Y5Ni2Bi [I4/mcm], r2SCAN structure by r2SCAN meta-GGA -> G/A (ballistic) across (001) 0.237 ×10¹⁵ S/m², G/A (ballistic) across (100) 0.246 ×10¹⁵ S/m², G/A (ballistic) across (110) 0.236 ×10¹⁵ S/m², G/A (ballistic) across (101) 0.254 ×10¹⁵ S/m², G/A (ballistic) across (111) 0.244 ×10¹⁵ S/m²
the reaction Ti(CH3CH(CH2)CH3)(CH3)Cl2* + H* → Ti(CH3)Cl2* + CH3CH(CH3)CH3* on Al-terminated Al3Ti(110) by r²SCAN+rVV10//rev-vdW-DF2 (remark: this method puts whole depositions too far uphill; may include the slab's own magnetism) -> surface reaction energy ΔE, each adsorbate in its own cell -0.45 eV
amorphous SiO2 with 4.1 OH per nm², inhibitor layer of 2,2,6,6-tetramethyl-3,5-heptanedione (enol) (bound by Hthd + OH* → C11H19O2* + H2O), 1.45 nm² cell by ωB97M-V//r²SCAN+rVV10 (remark: r2SCAN+rVV10 missed its lab check on layers' densities and losses; one patch of a glass that a learned potential made; the slab has a lower form) -> ΔE per molecule added, θ = 0 → 0.7 nm⁻² -0.40 eV
glassy InGaZnO₄, Ga atom (bonded to 5 O at 1.89 to 2.07 Å), defect-free, quenched sample 1 by r2SCAN meta-GGA (remark: such values missed their lab check; a learned potential made the glass) -> ⁷¹Ga quadrupole coupling C_Q (eQV_zz/h) -21.0 MHz, asymmetry parameter of the nuclear quadrupole interaction 0.80